Calculated properties

[DFT-HSE06] BiSbTe₃ in P2/m, No. 10, palladium incorporated on the bismuth sublattice, chemically ordered alloy: nearest-neighbor Pd-Te distance (charge state 0) = 2.69 Å, Pd off-site displacement, q = 0 = 0.28 Å, nearest-neighbor Pd-Te distance (charge state -1) = 2.67 Å, Pd off-site displacement, q = -1 = 0.24 Å, nearest-neighbor Pd-Te distance (charge state -3) = 2.61 Å, Pd off-site displacement, q = -3 = 1.70 Å
[DFT-HSE06] C (carbon) in Fd3̄m, No. 227, gallium at a substitutional site, charge 0, spin 1/2, about C3v symmetry, nucleus: C with 4 C at 1.53 to 1.54 Å, 3.72 Å from the atom with the most spin, mean of 3 alike: ¹³C hyperfine tensor eigenvalue with the smallest absolute value = 2.11 MHz, principal ¹³C hyperfine coupling constant of intermediate magnitude = 2.18 MHz, largest-magnitude principal value of the ¹³C hyperfine tensor = 6.69 MHz, core contribution to A_iso(¹³C) = -1.24 MHz
[r2SCAN+rVV10] OH-terminated α-quartz SiO₂(0001) (geminal silanols, 9.7 OH/nm²), etch step (*O)2SiF2 + HCl(g) + NH3(g) → (*O)SiClF2 + *OH + NH3(g) (HCl breaking the Si-O back bond, with NH3 as the proton's relay), computational cell spanning 1.44 nm² in the surface plane: zero-point contribution to ΔE_rxn from separated reactants to separated products = 0.13 eV
[PBEsol ΔSCF on r2SCAN+rVV10 geometries] Ru(0001), with a quarter layer of O in hcp hollows (2×2), Si atom (bonded to C and 3 Cl) of intact adsorbed SiMeCl3, coverage 0.99 per nm² (remark: not checked against measurements; at best metastable, as a reacted form is lower): core-level Si 2p3/2 binding-energy shift (relative to Si bonded to C and 3 Cl in gaseous SiMeCl3, after adding the adsorbate-free surface's work function) = -1.15 eV